Computed values

Q: What does r2SCAN with half a core hole give for an O atom (of a hydroxyl; neighbours In at 2.16 Å (which has 6 O), In at 2.25 Å (6 O), Zn at 2.26 Å (5 O), Zn at 2.45 Å (5 O); H at 0.969 Å; 0.97 Å from the defect) at interstitial H (charge +1; as a hydroxyl; nearest metals In at 2.5 Å, Zn at 2.5 Å, Zn at 2.7 Å, Zn at 2.7 Å and In at 2.7 Å) in melt-quenched amorphous InGaZnO4 (quench rate 270 K/ps) (1 eV broadening, energy scale calibrated to ZnO's measured peak) (remark: such values missed their lab check; a learned potential made the glass)?
A: The onset of the O K-edge absorption (where the cross-section reaches 0.25 Mb) is 533.37 eV, the centroid of the O K-edge absorption (over 528 to 548 eV) is 540.13 eV, the peak energy of the O K-edge absorption (1st of 3 peaks) is 535.8 eV, the peak energy of the O K-edge absorption (2nd of 3 peaks) is 542.6 eV and the peak energy of the O K-edge absorption (3rd of 3 peaks) is 546.9 eV.